DFT results

Q: What does DFT (PBEsol) give for alpha-B?
A: The bulk elastic modulus is 218 GPa.
As measured, B (β, R-3m) has a bulk modulus of 185 GPa (fit to 10 GPa, neutron diffraction).

Q: What does DFT (PBEsol) give for Pb4Cd2Se5Te [P-3m1]?
A: The bulk elastic modulus is 57 GPa.

Task: estimate the MACE-MPA-0 (machine-learned potential) result for Ca3Ru2Au [P4/mmm].
Answer: bulk elastic modulus 42 GPa

Task: estimate the DFT (PBEsol) result for Y2In2GaN5 [R-3m].
Answer: bulk elastic modulus 178 GPa

Task: estimate the PET-OMAD-S (machine-learned potential) result for ReAlGe [P4/nmm].
Answer: bulk elastic modulus 190 GPa

Task: estimate the PET-MAD-S 1.6 (machine-learned potential) result for Ti5NbC3N3 [P3m1].
Answer: bulk elastic modulus 266 GPa

Task: estimate the PET-OMAD-S (machine-learned potential) result for Ba2SrMg2Sb4 [C2/m].
Answer: bulk elastic modulus 33 GPa

Q: What does DFT (PBEsol) give for Hf2ZrPt3Zn3 [Amm2]?
A: The bulk elastic modulus is 167 GPa.